Simulation summary

[PET-MAD-S 1.6 (machine-learned potential)] Y4SnN2S (No. 187) (remark: without LO-TO splitting): highest zone-center phonon frequency = 391 cm-1
[MACE-MPA-0 (machine-learned potential)] InAl2AsSb2 (No. 156) (remark: without LO-TO splitting): highest zone-center phonon frequency = 299 cm-1
[r²SCAN] Hg4Zn3Se2Te5 (No. 160) (remark: without LO-TO splitting): highest zone-center phonon frequency = 213 cm-1
[GGA-PBEsol] AlGa3P4 (No. 156), +3.6% shear strain between [0001] and [1-100] (remark: without LO-TO splitting): highest zone-center phonon frequency = 442 cm-1